Simulation summary

* trigonal AgCuAu3Sn3 [P3m1, no. 156], -1.5% biaxial strain parallel to (10-10): r2SCAN meta-GGA DOS within ~0.2 eV of EF 0.376 states/eV per atom, avg. in-plane stress (+ = tension) -1.180 GPa
* monoclinic La2Mo4O15 [P2_1/c, no. 14]: HSE06 hybrid DFT calculated minimum vertical band gap 4.712 eV